DFT results

Ru2ZrGe (Fm-3m) (at 600 K) was studied in r²SCAN, where its phonon frequency below which 50% of the heat is carried for a grain size of 100 nm equals 134 cm⁻¹ and its phonon frequency below which 90% of the heat is carried for a grain size of 100 nm equals 205 cm⁻¹.

Cu2GaAlSe2S2 (C2) was studied in r²SCAN, where its constant-volume specific heat (Cv, 298 K) equals 0.406 J/g·K.